Formula & Space group & Case & Theory & Substitution energy [eV] \\
\hline
rock salt GaTe & #225 & N substituting for Te, 1 in 16 & HSE06 & 1.90 \\
RhTe6Br3 & #167 & I substituting for Br, 1 in 12 & r²SCAN+D3(BJ) & 0.32 \\